Calculated properties

PdPtS$_{2}$ (Pmm2) / r2SCAN meta-GGA (remark: doubtful: it includes the strain energy of another functional's geometry) / E$_{form}$ -0.51 eV per atom
magnesium metastannate (R32) / MACE-MPA-0 (machine-learned potential) / E$_{form}$ -2.23 eV per atom
In$_{2}$NP (P$\bar{6}$m2) / PBE+D3(BJ) / E$_{form}$ 0.72 eV per atom
InAlNSb (P$\bar{4}$m2) / DFT (PBEsol) (remark: doubtful) / E$_{form}$ -0.04 eV per atom
K4SnS4 (P-43m) / DFT (PBEsol) / E$_{form}$ -0.96 eV per atom
YSc$_{2}$InN$_{4}$ (R3m) / PET-MAD-S 1.6 (machine-learned potential) / E$_{form}$ -1.57 eV per atom
In$_{2}$GaP$_{2}$As (P3m1) / PET-MAD-S 1.6 (machine-learned potential) / E$_{form}$ -0.40 eV per atom
RhNi2AgAl4 (P4/mmm) / DFT-LDA / E$_{form}$ -0.59 eV per atom
Mg$_{3}$CdZn$_{2}$Te$_{6}$ (Pm) / PW91 (remark: doubtful: it includes the strain energy of another functional's geometry) / E$_{form}$ -0.68 eV per atom
Ni$_{2}$ZrTiO$_{6}$ (R3) / DFT-LDA (remark: doubtful: it includes the strain energy of another functional's geometry) / E$_{form}$ -2.37 eV per atom
CsCl-type LaHg / PET-OMAD-S (machine-learned potential) / E$_{form}$ -0.66 eV per atom
Hf$_{2}$Zr$_{2}$N$_{3}$ (R3m) / optB88-vdW (remark: doubtful: it includes the strain energy of another functional's geometry) / E$_{form}$ -1.68 eV per atom